{"compound": "ZrHSe", "space_group": "No. 187", "method": "the learned potential PET-MAD, at its own relaxed structure and not DFT's", "volume in a learned potential, at its own relaxed structure [Å³ per atom]": 14.14, "formation energy in a learned potential, at its own relaxed structures [eV per atom]": -1.140, "energy above rivals in a learned potential, at its own relaxed structures [meV per atom]": 16}
{"compound": "GaBAs₂", "space_group": "No. 122", "method": "the learned potential PET-MAD, at its own relaxed structure and not DFT's", "volume in a learned potential, at its own relaxed structure [Å³ per atom]": 17.63, "formation energy in a learned potential, at its own relaxed structures [eV per atom]": -0.174, "energy above rivals in a learned potential, at its own relaxed structures [meV per atom]": 107}
{"compound": "intermetallic Ti₂Ir₃Cu₃", "space_group": "No. 123", "method": "the learned potential PET-MAD, at its own relaxed structure and not DFT's", "volume in a learned potential, at its own relaxed structure [Å³ per atom]": 13.77, "formation energy in a learned potential, at its own relaxed structures [eV per atom]": -0.520, "energy above rivals in a learned potential, at its own relaxed structures [meV per atom]": 63}
{"compound": "molybdenum iridium phosphide MoIrP", "space_group": "No. 189", "method": "the learned potential PET-MAD, at its own relaxed structure and not DFT's", "volume in a learned potential, at its own relaxed structure [Å³ per atom]": 13.89, "formation energy in a learned potential, at its own relaxed structures [eV per atom]": -0.528, "energy above rivals in a learned potential, at its own relaxed structures [meV per atom]": 57}
{"compound": "Zr₃ON", "space_group": "No. 160", "method": "the learned potential PET-MAD, at its own relaxed structure and not DFT's", "volume in a learned potential, at its own relaxed structure [Å³ per atom]": 14.72, "formation energy in a learned potential, at its own relaxed structures [eV per atom]": -1.845, "energy above rivals in a learned potential, at its own relaxed structures [meV per atom]": 177}
{"compound": "rubidium bismuth oxide RbBiO₂", "space_group": "No. 166", "method": "the learned potential PET-MAD, at its own relaxed structure and not DFT's", "volume in a learned potential, at its own relaxed structure [Å³ per atom]": 18.54, "formation energy in a learned potential, at its own relaxed structures [eV per atom]": -1.352, "energy above rivals in a learned potential, at its own relaxed structures [meV per atom]": 119}
{"compound": "zirconium titanium tantalum antimonide Zr₂TiTa₂Sb", "space_group": "No. 123", "method": "the learned potential PET-MAD, at its own relaxed structure and not DFT's", "volume in a learned potential, at its own relaxed structure [Å³ per atom]": 20.15, "formation energy in a learned potential, at its own relaxed structures [eV per atom]": -0.159, "energy above rivals in a learned potential, at its own relaxed structures [meV per atom]": 225}
{"compound": "ReAl3", "space_group": "Pm-3n", "method": "the learned potential PET-MAD, at its own relaxed structure and not DFT's", "volume in a learned potential, at its own relaxed structure [Å³ per atom]": 14.82, "formation energy in a learned potential, at its own relaxed structures [eV per atom]": -0.173, "energy above rivals in a learned potential, at its own relaxed structures [meV per atom]": 205}
{"compound": "Sc2Ir3AuZn2", "space_group": "P4/mmm", "method": "the learned potential PET-MAD, at its own relaxed structure and not DFT's", "volume in a learned potential, at its own relaxed structure [Å³ per atom]": 15.55, "formation energy in a learned potential, at its own relaxed structures [eV per atom]": -0.722, "energy above rivals in a learned potential, at its own relaxed structures [meV per atom]": 9}
{"compound": "NdRe7Si2", "space_group": "P2/m", "method": "the learned potential PET-OMat, at its own relaxed structure and not DFT's", "volume in a learned potential, at its own relaxed structure [Å³ per atom]": 17.66, "formation energy in a learned potential, at its own relaxed structures [eV per atom]": 0.090, "energy above rivals in a learned potential, at its own relaxed structures [meV per atom]": 399}
{"compound": "Rb2TiTe2S", "space_group": "Cmc21", "method": "the learned potential PET-MAD, at its own relaxed structure and not DFT's", "volume in a learned potential, at its own relaxed structure [Å³ per atom]": 37.36, "formation energy in a learned potential, at its own relaxed structures [eV per atom]": -1.272, "energy above rivals in a learned potential, at its own relaxed structures [meV per atom]": 46}